We ran r2SCAN+rVV10 on the band of the C-H stretch of CH2 bonded to C and three Mo (the lower in wavenumber of 2 such; one mode per cell) at the reacting site after the step Et* → CH2=CH2* + H* (earlier: Et is adsorbed alone) on clean (110) surface of molybdenum (1.1 nm² surface cell) (remark: the product may have lower forms) and found that its avg. bond length (stretching bonds) is 1.144 Å and its longitudinal Cartesian force constant between the bonded atoms is 19.0 eV/Å².
We ran PBE0-D3(BJ)//ωB97X-D3(BJ) on the gas-phase oxidative addition Pt(CH3)2(CO)2 + CH3OH → PtH(CH3O)(CH3)2(CO)2 (remark: the same calculation in ωB97M-V missed its lab check on activation energies) and found that its activation enthalpy at 298 K relative to the separated reactants on the singlet surface is 269.7 kJ/mol.
We ran harmonic transition-state theory on rev-vdW-DF2 on the NbSi₂(101̄2) surface reaction SiH₂Cl₂* → SiH₂Cl* + Cl* (Si-terminated slab, 13.7 at./nm² of preadsorbed Si) (supercell area of 1.53 nm²) (remark: this method missed its lab check on clean surfaces' barriers; the layer has a lower arrangement that the search missed) and found that its log10(k1/s⁻¹), forward step, T = 200 °C is 5.3, its log10(k1/s⁻¹), forward step, T = 300 °C is 6.5, its log10(k1/s⁻¹), forward step, T = 400 °C is 7.3 and its log10 of the reaction probability per gas-surface collision at 300 °C is -5.6.
When an ordered monolayer of the carboxylic acid C9H18O2 (R-COOH → RCOO* + H*, R = octyl, H* on a surface anion) on bare (010) facet of the β polymorph of Ga₂O₃ (Γ = 1.46 molecules nm⁻², 1/cell) is calculated with optB88-vdW on rev-vdW-DF2 geometries (remark: not checked against measurements; the uncoated surface has a lower, rebuilt form), the average reaction energy per adsorbate (uncoated surface and gas as reference, negative = favourable) is -4.23 eV.
When Zn on a lattice site paired with Se on a lattice site (Zn_Si–Se_Si) in diamond cubic Si (Fd3̄m) (lowest-energy structure taken separately for each charge) is calculated with DFT (r2SCAN), the lowest eigenvalue of the elastic dipole tensor in charge state 0 (positive for lattice expansion) is 2.9 eV, the intermediate eigenvalue of the elastic dipole tensor in charge state 0 (positive for lattice expansion) is 3.8 eV and the largest principal value of the elastic dipole tensor in charge state 0 (positive for lattice expansion) is 3.8 eV.
When an ordered monolayer of the carboxylic acid C7HF5O2 (R-COOH → RCOO* + H*, R = pentafluorophenyl, H* on a surface anion) on adsorbate-free anatase TiO₂(101) (Γ = 2.58 molecules nm⁻², 1/cell) is calculated with BEEF-vdW on rev-vdW-DF2 geometries (remark: this kind of calculation missed its lab check; such changes were mostly too negative), the work function shift ΔΦ on coating (vacuum-level step, excluding band bending) is -0.54 eV.
When an O atom (bonded to 2 In and 2 Ga; 3.38 Å from the defect) at an O vacancy (charge 0; the missing O was bonded to 2 In and 1 Zn; nearest metals In at 1.9 Å, Zn at 2.3 Å, Zn at 2.6 Å, In at 2.7 Å and Zn at 3.2 Å) in amorphous oxide with a metal composition of In:Ga:Zn = 2:1:2 is calculated with DFT (r2SCAN) (remark: such values missed their lab check; a learned potential made the glass; it may ionize in a larger cell), the ¹⁷O quadrupolar coupling constant C_Q is 3.66 MHz and the η (EFG) is 0.18.
We ran r2SCAN on HSE06 geometries on Si on Hf's site next to W on Hf's site in HfZrO4 (Pc) (polar orthorhombic phase, Hf and Zr in alternate (001) planes, charge +1, spin 1/2, about C1 symmetry, nucleus: Si with 4 O at 1.64 to 1.69 Å, part of the defect, 4.15 Å from the atom with the most spin) (remark: the isotropic part lacks core polarization) and found that its Fermi-contact hyperfine coupling a for silicon-29 is -0.06 MHz and its ²⁹Si dipolar hyperfine coupling T (A∥ = a_iso + 2T) is -0.21 MHz.
We ran DD-RSH-CAM + a hydrogenic model with r2SCAN's band mass on substitutional Sn on the Ga site (Sn_Ga) in ordered Ga₀.₈₇₅Al₀.₁₂₅As (F4̄3m) (ordered-alloy cell, site 4a, As coordination number 4, mean interatomic distance to these As atoms 2.46 Å) (remark: spin-orbit coupling matters here, and is left out; this method missed its lab check) and found that its E(1+/0) - E_VBM is 1.71 eV and its E_CBM - E(1+/0) is 0.00 eV.
We ran DFT (r2SCAN) on interstitial H in non-crystalline In-Si oxide of metal ratio In:Si = 14:1 (EF at CBM, ½H₂ as reference state, 152-atom structure no. 2) (remark: a learned potential made the glass; not checked against measurements; the trap may ionise in a larger cell; includes a lasting rearrangement of the glass) and found that its lowest formation energy over all sites for a hydroxyl next to two trapped electrons at charge -1 is 0.30 eV.
When the 180° (100) wall between ferroelectric domains of Pca21 orthorhombic HfO₂ (tetragonal distortion pattern preserved, polar layers offset by half a unit cell, strain perpendicular to the polar axis of 0% along a and -3% along b) is calculated with r2SCAN+rVV10 (remark: not checked against measurements; the functionals may have ended in unlike forms of the wall), the domain wall energy is 577.4 mJ/m².
When the reaction Ge-H* + Si2Cl6 → Ge-Cl* + SiH(SiCl3)Cl2 (ligand's swap with surface hydrogen; SiCl3 = trichlorosilyl) on Ge(100)-(2×1), with one H on each dimer atom (1.28 nm² cell) is calculated with transition-state theory on r2SCAN+rVV10 (remark: not checked against measurements), the log10 of the number of barrier crossings per second per free site from the gas at 1 Torr, 100 °C is -12.1, the log10 of the number of barrier crossings per second per free site from the gas at 1 Torr, 200 °C is -9.5, the log10 of the number of barrier crossings per second per free site from the gas at 1 Torr, 300 °C is -7.7, the log10 of the number of barrier crossings per second per free site from the gas at 1 Torr, 400 °C is -6.5, the log10(k/s⁻¹) from the adsorbed state at 100 °C is -5.5 and the log10(k/s⁻¹) from the adsorbed state at 200 °C is -1.7.